Simulation summary

According to DFT (PBEsol), GaMoHf (space group I4mm) has a mean ρ0 × λ over crystal directions of 11.19 10⁻¹⁶ Ω m², a ρλ figure of merit for basal-plane transport of 17.57 10⁻¹⁶ Ω m², a ρλ product along [001] of 6.479 10⁻¹⁶ Ω m², a Poisson's ratio (Voigt–Reuss–Hill average) of 0.314, a speed of sound (longitudinal, polycrystalline) of 4.784 km/s and a transverse elastic wave velocity in the polycrystal of 2.492 km/s.
At the DFT (PBEsol) level, La₂AsSe (space group R3̄m) shows a mean ρ0 × λ over crystal directions of 19.01 10⁻¹⁶ Ω m², a ρλ figure of merit for basal-plane transport of 19.17 10⁻¹⁶ Ω m², a ρλ product along [001] of 18.68 10⁻¹⁶ Ω m², a Poisson's ratio (Voigt–Reuss–Hill average) of 0.268, a speed of sound (longitudinal, polycrystalline) of 4.471 km/s and a transverse elastic wave velocity in the polycrystal of 2.516 km/s.
At the DFT (PBEsol) level, HfSc₂Zn (space group P4/mmm) shows a mean ρ0 × λ over crystal directions of 14.42 10⁻¹⁶ Ω m², a ρλ figure of merit for basal-plane transport of 12.17 10⁻¹⁶ Ω m², a ρλ product along [001] of 22.92 10⁻¹⁶ Ω m², a Poisson's ratio (Voigt–Reuss–Hill average) of 0.271, a speed of sound (longitudinal, polycrystalline) of 4.470 km/s and a transverse elastic wave velocity in the polycrystal of 2.506 km/s.
At the DFT (PBEsol) level, LaPt2Si (space group R-3m) shows a mean ρ0 × λ over crystal directions of 12.96 10⁻¹⁶ Ω m², a ρλ figure of merit for basal-plane transport of 10.65 10⁻¹⁶ Ω m², a ρλ product along [001] of 22.90 10⁻¹⁶ Ω m², a Poisson's ratio (Voigt–Reuss–Hill average) of 0.373, a speed of sound (longitudinal, polycrystalline) of 3.852 km/s and a transverse elastic wave velocity in the polycrystal of 1.733 km/s.
According to DFT (PBEsol), PtRh₂Cu₃ (space group P3m1) (same cell size and shape as Ru₃Rh₂Pt) has a mean ρ0 × λ over crystal directions of 7.232 10⁻¹⁶ Ω m², a ρλ figure of merit for basal-plane transport of 6.283 10⁻¹⁶ Ω m² and a ρλ product along [001] of 10.37 10⁻¹⁶ Ω m².
According to DFT (PBEsol), MgZr2Au (space group P4mm) has a mean ρ0 × λ over crystal directions of 17.65 10⁻¹⁶ Ω m², a ρλ figure of merit for basal-plane transport of 17.98 10⁻¹⁶ Ω m², a ρλ product along [001] of 17.02 10⁻¹⁶ Ω m², a Poisson's ratio (Voigt–Reuss–Hill average) of 0.305, a speed of sound (longitudinal, polycrystalline) of 4.045 km/s and a transverse elastic wave velocity in the polycrystal of 2.144 km/s.
At the DFT (PBEsol) level, Zr₃La (space group P6̄m2) shows a mean ρ0 × λ over crystal directions of 13.37 10⁻¹⁶ Ω m², a ρλ figure of merit for basal-plane transport of 13.06 10⁻¹⁶ Ω m², a ρλ product along [001] of 14.03 10⁻¹⁶ Ω m², a Poisson's ratio (Voigt–Reuss–Hill average) of 0.345, a speed of sound (longitudinal, polycrystalline) of 3.852 km/s and a transverse elastic wave velocity in the polycrystal of 1.875 km/s.
According to DFT (PBEsol), TiVN (space group P4/mmm) has a mean ρ0 × λ over crystal directions of 8.670 10⁻¹⁶ Ω m², a ρλ figure of merit for basal-plane transport of 8.759 10⁻¹⁶ Ω m², a ρλ product along [001] of 8.498 10⁻¹⁶ Ω m², a Poisson's ratio (Voigt–Reuss–Hill average) of 0.342, a speed of sound (longitudinal, polycrystalline) of 8.049 km/s and a transverse elastic wave velocity in the polycrystal of 3.944 km/s.
According to DFT (r2SCAN), Ni₃Si (space group I4/mmm) (same cell size and shape as Ni₃Ge) has a mean ρ0 × λ over crystal directions of 8.794 10⁻¹⁶ Ω m², a ρλ figure of merit for basal-plane transport of 12.87 10⁻¹⁶ Ω m² and a ρλ product along [001] of 5.385 10⁻¹⁶ Ω m².
At the DFT (PBEsol) level, Hf2ZnGa (space group P4/mmm) shows a mean ρ0 × λ over crystal directions of 11.58 10⁻¹⁶ Ω m², a ρλ figure of merit for basal-plane transport of 8.962 10⁻¹⁶ Ω m², a Poisson's ratio (Voigt–Reuss–Hill average) of 0.316, a speed of sound (longitudinal, polycrystalline) of 4.018 km/s, a transverse elastic wave velocity in the polycrystal of 2.083 km/s and a Debye temperature (elastic) of 267.6 K.
According to DFT (PBEsol), NbYN₂ (space group R3̄m) has a mean ρ0 × λ over crystal directions of 10.43 10⁻¹⁶ Ω m², a ρλ figure of merit for basal-plane transport of 8.923 10⁻¹⁶ Ω m², a ρλ product along [001] of 15.74 10⁻¹⁶ Ω m², a Poisson's ratio (Voigt–Reuss–Hill average) of 0.246, a speed of sound (longitudinal, polycrystalline) of 7.868 km/s and a transverse elastic wave velocity in the polycrystal of 4.569 km/s.
According to DFT (PBEsol), Pd₂LaSb (space group R3̄m) has a mean ρ0 × λ over crystal directions of 16.60 10⁻¹⁶ Ω m², a ρλ figure of merit for basal-plane transport of 14.11 10⁻¹⁶ Ω m², a ρλ product along [001] of 25.66 10⁻¹⁶ Ω m², a Poisson's ratio (Voigt–Reuss–Hill average) of 0.352, a speed of sound (longitudinal, polycrystalline) of 3.756 km/s and a transverse elastic wave velocity in the polycrystal of 1.794 km/s.
At the DFT (PBEsol) level, RuNbGe (space group P6̄m2) shows a mean ρ0 × λ over crystal directions of 10.13 10⁻¹⁶ Ω m², a ρλ figure of merit for basal-plane transport of 14.72 10⁻¹⁶ Ω m², a ρλ product along [001] of 6.244 10⁻¹⁶ Ω m², a Poisson's ratio (Voigt–Reuss–Hill average) of 0.320, a speed of sound (longitudinal, polycrystalline) of 6.003 km/s and a transverse elastic wave velocity in the polycrystal of 3.091 km/s.
At the DFT (PBEsol) level, La2AgCd3 (space group P-6m2) shows a mean ρ0 × λ over crystal directions of 17.45 10⁻¹⁶ Ω m², a ρλ figure of merit for basal-plane transport of 23.30 10⁻¹⁶ Ω m², a ρλ product along [001] of 11.62 10⁻¹⁶ Ω m², a Poisson's ratio (Voigt–Reuss–Hill average) of 0.289, a speed of sound (longitudinal, polycrystalline) of 3.405 km/s and a transverse elastic wave velocity in the polycrystal of 1.853 km/s.
According to DFT (PBEsol), TaYC₂ (space group R3̄m) has a mean ρ0 × λ over crystal directions of 26.92 10⁻¹⁶ Ω m², a ρλ figure of merit for basal-plane transport of 30.02 10⁻¹⁶ Ω m², a ρλ product along [001] of 22.31 10⁻¹⁶ Ω m², a Poisson's ratio (Voigt–Reuss–Hill average) of 0.210, a speed of sound (longitudinal, polycrystalline) of 6.811 km/s and a transverse elastic wave velocity in the polycrystal of 4.127 km/s.
According to DFT (PBEsol), ZrTiSb (space group I4mm) has a mean ρ0 × λ over crystal directions of 13.37 10⁻¹⁶ Ω m², a ρλ figure of merit for basal-plane transport of 17.40 10⁻¹⁶ Ω m², a ρλ product along [001] of 9.128 10⁻¹⁶ Ω m², a Poisson's ratio (Voigt–Reuss–Hill average) of 0.277, a speed of sound (longitudinal, polycrystalline) of 5.295 km/s and a transverse elastic wave velocity in the polycrystal of 2.941 km/s.
At the DFT (PBEsol) level, Ni₂RuW (space group P4/mmm) shows a mean ρ0 × λ over crystal directions of 11.11 10⁻¹⁶ Ω m², a ρλ figure of merit for basal-plane transport of 10.43 10⁻¹⁶ Ω m², a ρλ product along [001] of 12.77 10⁻¹⁶ Ω m², an E − E(I4̄m2) of 4.51 meV/atom, a Poisson's ratio (Voigt–Reuss–Hill average) of 0.296 and a speed of sound (longitudinal, polycrystalline) of 5.946 km/s.
According to DFT (PBEsol), CuRu₂Ta (space group I4̄m2) has a mean ρ0 × λ over crystal directions of 9.149 10⁻¹⁶ Ω m², a ρλ figure of merit for basal-plane transport of 8.118 10⁻¹⁶ Ω m², a ρλ product along [001] of 12.26 10⁻¹⁶ Ω m², a Poisson's ratio (Voigt–Reuss–Hill average) of 0.338, a speed of sound (longitudinal, polycrystalline) of 5.421 km/s and a transverse elastic wave velocity in the polycrystal of 2.682 km/s.
At the DFT (PBEsol) level, RuTa₂Zr (space group P4mm) shows a mean ρ0 × λ over crystal directions of 8.465 10⁻¹⁶ Ω m², a ρλ figure of merit for basal-plane transport of 7.236 10⁻¹⁶ Ω m², a ρλ product along [001] of 12.82 10⁻¹⁶ Ω m², a Poisson's ratio (Voigt–Reuss–Hill average) of 0.324, a speed of sound (longitudinal, polycrystalline) of 4.763 km/s and a transverse elastic wave velocity in the polycrystal of 2.431 km/s.
At the DFT (PBEsol) level, Ag₅Ti (space group P4/mmm) (same cell size and shape as ZrAg₅) shows a mean ρ0 × λ over crystal directions of 10.93 10⁻¹⁶ Ω m², a ρλ figure of merit for basal-plane transport of 9.739 10⁻¹⁶ Ω m² and a ρλ product along [001] of 14.48 10⁻¹⁶ Ω m².
According to DFT (PBEsol), BaSrZnAl (space group R3m) has a mean ρ0 × λ over crystal directions of 20.61 10⁻¹⁶ Ω m², a ρλ figure of merit for basal-plane transport of 17.62 10⁻¹⁶ Ω m², a ρλ product along [001] of 31.24 10⁻¹⁶ Ω m², a Poisson's ratio (Voigt–Reuss–Hill average) of 0.280, a speed of sound (longitudinal, polycrystalline) of 2.784 km/s and a transverse elastic wave velocity in the polycrystal of 1.540 km/s.
At the DFT (PBEsol) level, Ti₂CAs (space group R3m) shows a mean ρ0 × λ over crystal directions of 10.17 10⁻¹⁶ Ω m², a ρλ figure of merit for basal-plane transport of 11.13 10⁻¹⁶ Ω m², a ρλ product along [001] of 8.671 10⁻¹⁶ Ω m², a Poisson's ratio (Voigt–Reuss–Hill average) of 0.307, a speed of sound (longitudinal, polycrystalline) of 6.925 km/s and a transverse elastic wave velocity in the polycrystal of 3.658 km/s.
According to DFT (PBEsol), Ag₂RhBa (space group R3m) has a mean ρ0 × λ over crystal directions of 16.86 10⁻¹⁶ Ω m², a ρλ figure of merit for basal-plane transport of 12.52 10⁻¹⁶ Ω m², a ρλ product along [001] of 55.22 10⁻¹⁶ Ω m² and a Poisson's ratio (Voigt–Reuss–Hill average) of 0.339.
At the DFT (PBEsol) level, CdZnAgTi (space group P4mm) shows a mean ρ0 × λ over crystal directions of 10.86 10⁻¹⁶ Ω m², a ρλ figure of merit for basal-plane transport of 8.971 10⁻¹⁶ Ω m², a ρλ product along [001] of 18.72 10⁻¹⁶ Ω m², a Poisson's ratio (Voigt–Reuss–Hill average) of 0.326, a speed of sound (longitudinal, polycrystalline) of 4.454 km/s and a transverse elastic wave velocity in the polycrystal of 2.262 km/s.